We ran LAK on r2SCAN geometries on a Ga atom (neighbours O at 1.80, 1.85 and 1.90 Å; H at 1.60 Å; nearest metal In at 2.95 Å; 1.6 Å from the defect) at an O vacancy holding one H (charge -1; as H on metal; the missing O was bonded to 2 In and 1 Ga; nearest metals Ga at 2.1 Å, Ga at 2.3 Å, In at 2.6 Å, In at 2.8 Å and In at 3.5 Å) in amorphous form of InGaZnO4 (remark: such values missed their lab check; a learned potential made the glass; it may ionize in a larger cell; metals trap two of the electrons, and in HSE06 such forms are almost never as stable as charge +1) and found that its ⁷¹Ga QCC (C_Q) is 21.8 MHz and its EFG asymmetry parameter η is 0.82.